## rhombohedral ordered AuGaS1.5Se0.5 (#160)
MACE-MPA-0 (machine-learned potential) results
remark: doubtful: it includes the strain energy of another functional's geometry
formation enthalpy: -0.14 eV atom⁻¹

## Bi2S2Se (Pnnm)
PET-OMAD-S+D3(BJ) (machine-learned potential) results
formation enthalpy: -0.38 eV atom⁻¹

## rhombohedral BiAsSe3 (#160)
RPA@r²SCAN results
formation enthalpy: -0.21 eV atom⁻¹

## trigonal NbNi2Pt3Al2 (#156)
MS2 results
remark: doubtful: it includes the strain energy of another functional's geometry
formation enthalpy: -0.58 eV atom⁻¹

## monoclinic ordered In0.75Ga0.25As0.5Sb0.5 (#6)
DFT (PBEsol) results
formation enthalpy: -0.10 eV atom⁻¹

## hexagonal CsNaPdSi2 (#187)
DFT-LDA results
formation enthalpy: 0.11 eV atom⁻¹

## rhombohedral ordered In0.375Al0.625As0.375Sb0.625 (#160)
DFT-LDA results
remark: doubtful: it includes the strain energy of another functional's geometry
formation enthalpy: -0.18 eV atom⁻¹

## monoclinic Ti4N5 (#12)
DFT (PBEsol) results
formation enthalpy: -1.66 eV atom⁻¹

## monoclinic MnAu3Cd (#11)
SevenNet-0 (machine-learned potential) results
formation enthalpy: -0.11 eV atom⁻¹

## cubic ordered Cs0.25Li0.75TaSe3 (#204)
rSCAN results
remark: doubtful: it includes the strain energy of another functional's geometry
formation enthalpy: -0.92 eV atom⁻¹

## tetragonal IrCu7 (#123)
r2SCAN meta-GGA results
formation enthalpy: 0.05 eV atom⁻¹

## Sr3GeO5 (P-43m)
rSCAN results
formation enthalpy: -2.71 eV atom⁻¹

## hexagonal chromium titanium aluminum carbide (#194)
AM05 results
remark: doubtful: it includes the strain energy of another functional's geometry
formation enthalpy: -0.39 eV atom⁻¹

## Ga7As6Sb (R3m)
PET-OMat-S (machine-learned potential) results
formation enthalpy: -0.29 eV atom⁻¹

## tetragonal RuPtCuAl6 (#99)
BLYP results
remark: doubtful: it includes the strain energy of another functional's geometry
formation enthalpy: -0.50 eV atom⁻¹

## rhombohedral AgTlS2 (#166)
rMS-RPBEl results
remark: doubtful: it includes the strain energy of another functional's geometry
formation enthalpy: 0.07 eV atom⁻¹